Simulation summary

- a-SiO₂ (4.1 OH/nm²), reaction [C2H3O2]* + Hf(MeCp)2Me(OMe) → Me* + [C2H3O2]Hf(MeCp)2(OMe) (Hf(MeCp)2Me(OMe) = methoxo(methyl)bis(methylcyclopentadienyl)hafnium) at a full inhibitor layer of acetic acid (bound by AcOH + OH* → C2H3O2* + H2O; 3.4 per nm²), supercell area of 1.45 nm²: r2SCAN+rVV10 (remark: not checked against measurements; one patch of a glass that a learned potential made; the separated products may be too high; the slab has a lower form) reaction energy from the separated reactants to the separated products -0.68 eV
- GaAl7N8 in Cm, Si on N's site, an ordered alloy, on the 2a site with 3 Al + 1 Ga neighbours at a mean 1.91 Å: r2SCAN (remark: the spin is unsure; this charge state isn't settled) on-site magnetic moment of Si in the +2 charge state, integrated over the PAW sphere 0.68 μ_B, on-site magnetic moment of Si in the +1 charge state, integrated over the PAW sphere 0.45 μ_B
- gas-phase reaction CH2C(NH2)NH2 → CH2CNH + NH3: optB88-vdW//PBE0-D3(BJ) (remark: not checked against measurements) ΔH_rxn at 298 K 85.8 kJ/mol
- an isolated pair of neutral Pt atoms, lowest electronic state found, classical scattering by the repulsive part of the potential, by centre-of-mass energy: scalar-relativistic r2SCAN (remark: not checked against measurements) diffusion cross section at 100 eV 5.55 Å², diffusion cross section at 300 eV 3.77 Å², diffusion cross section at 1000 eV 2.28 Å², diffusion cross section at 3000 eV 1.34 Å²
- atomic N adsorbed on bare θ-TaN(0001), ending in Ta, 1.12 adsorbates per nm²: r2SCAN+rVV10 (remark: this method missed its lab check; the surface is metastable, as it has a lower form) E_slab+ads − E_slab − E_ads,free -7.79 eV, ΔE_ads relative to ½ N₂(g) -3.00 eV
- H + O system (two neutral atoms in free space), lowest-lying state found, measured from the free-atom dissociation limit: scalar-relativistic PBE0 (remark: not checked against measurements) pair interaction energy at an interatomic distance of 0.05 Å 1738.3 eV, pair interaction energy at an interatomic distance of 0.07 Å 1126.0 eV, pair interaction energy at an interatomic distance of 0.1 Å 690.8 eV, pair interaction energy at an interatomic distance of 0.125 Å 499.0 eV, pair interaction energy at an interatomic distance of 0.15 Å 376.3 eV, pair interaction energy at an interatomic distance of 0.2 Å 229.7 eV
- Ba₃Sn₅ in #63, at the r2SCAN equilibrium geometry, lattice constants ordered b < a < c: PBEsol ballistic conductance per unit area across the (111) plane 0.191 ×10¹⁵ S/m²
- gas-phase reaction MoCl(OiPr)4 → Mo(OiPr)4 + Cl: a collision-limit estimate on ωB97M(2)//PBE0-D3(BJ) (remark: not checked against measurements; a ground state's spin is unsure) upper limit of log10 k∞ (k∞ in s⁻¹) at 200 °C -20.5, upper limit of log10 k∞ (k∞ in s⁻¹) at 300 °C -14.0, upper limit of log10 k∞ (k∞ in s⁻¹) at 400 °C -9.3
- (42-61) twin boundary of WC (WC structure): r2SCAN (remark: a lower structure may exist) largest interstitial void radius, measured to the nearest nucleus 2.05 Å
- β-silicon nitride, Nb_Si, net magnetization 2 μB (q = -1), 1 μB (q = -2): HSE06 charge-state transition level (-1/-2) referenced to the VBM 5.14 eV, charge-state transition level (-1/-2) under the CBM 0.63 eV
- parallel-stacked bilayer H-MoTe₂ sliding from AbA BcB to AbA CaC, biaxial strain ε = +1%, site order: bottom to top, uppercase = anion: HSE06-D3(BJ) on r2SCAN+rVV10 geometries (remark: not checked against measurements) electrostatic potential step change (top − bottom, in vacuum) 113.0 mV, switchable P_2D (half the absolute change in vertical dipole per area) 0.500 pC/m
- SiGe (F-43m) with Al on 0.926% of the Si sites (2.2×10²⁰ cm⁻³), ordered alloy, periodic array of neutral dopants, at the undoped r2SCAN lattice, no spin-orbit coupling: TASK on r2SCAN geometries (remark: not checked against measurements) cell volume times rms matrix element of the dopant potential between valence states separated by 0.38 Å⁻¹ and lying 0.14 eV from the band edge 93 eV Å³
- gas-phase ion-pair formation e⁻ + SnMe3(CF3) → SnMe2(CF3)⁺ + CH3⁻ + e⁻: B2GP-PLYP-D3(BJ)//ωB97X-D3(BJ) (remark: not checked against measurements) 0 K thermochemical limit for the reaction 10.13 eV
- Zr impurity in the Σ17 (410)/[001] symmetrical tilt grain boundary of fcc Cu, areal solute density 1/0.79 nm⁻²: PBEsol (remark: the same calculation in r2SCAN missed its lab check) solute binding energy at the most stable site relative to a substitutional site in bulk Cu, negative if bound -1.77 eV
- amorphous In-Zn oxide (In:Zn = 1:5), O atom (of a hydroxyl; neighbours Zn at 1.95 Å (which has 4 O), In at 2.23 Å (5 O); H at 0.996 Å; 1.0 Å from the defect) at interstitial H (charge -1; as a hydroxyl; nearest metals Zn at 2.4 Å, Zn at 2.5 Å, In at 2.6 Å, Zn at 2.7 Å and In at 2.9 Å): HSE06 on r2SCAN geometries (remark: such values missed their lab check; a learned potential made the glass; it may ionize in a larger cell; metals trap two of the electrons, and in HSE06 such forms are almost never as stable as charge +1) nuclear quadrupole coupling constant C_Q of ¹⁷O 6.01 MHz, electric-field-gradient (EFG) asymmetry η 0.31
- gaseous WCl5(AsH3), name: (arsine)pentachlorotungsten: binary-encounter-Bethe (BEB) theory on Hartree-Fock orbitals with an ωB97M-V threshold (remark: not checked against measurements; its ionization threshold is unsure; Hartree-Fock's electronic state may differ from DFT's) rate coefficient for ionization by electron impact (Maxwell–Boltzmann distribution, k_BT_e = 2 eV) 4.3e-16 m³/s, rate coefficient for ionization by electron impact (Maxwell–Boltzmann distribution, k_BT_e = 3 eV) 4e-15 m³/s, rate coefficient for ionization by electron impact (Maxwell–Boltzmann distribution, k_BT_e = 5 eV) 2.9e-14 m³/s, rate coefficient for ionization by electron impact (Maxwell–Boltzmann distribution, k_BT_e = 10 eV) 1.6e-13 m³/s